Computed values

| Crystal | Symmetry | observed | Theory | Result |
|---|---|---|---|---|
| orthorhombic In2VO5 | Pna21, orthorhombic | In2VO5 (Pnma): density 6.52 g/cm³ (single crystal, measured density) | r²SCAN+U | ρ 6.39 g/cc; E_hull (compound itself excluded from the hull) 0 meV atom⁻¹ |
| monoclinic La2W2O9 | P21/c, monoclinic | - | DFT (r2SCAN) | ρ 7.58 g/cc; E_hull (compound itself excluded from the hull) -28 meV atom⁻¹; atomization energy per atom 6.83 eV atom⁻¹ |
| monoclinic Zn2Al2Te5 | C2, monoclinic | - | r²SCAN+rVV10 | ρ 5.06 g/cc; E_hull (compound itself excluded from the hull) 14 meV atom⁻¹; atomization energy per atom 3.13 eV atom⁻¹ |
| cubic RbY3F10 | Fm-3m, cubic | - | DFT (r2SCAN) | ρ 4.63 g/cc; atomization energy per atom 5.87 eV atom⁻¹ |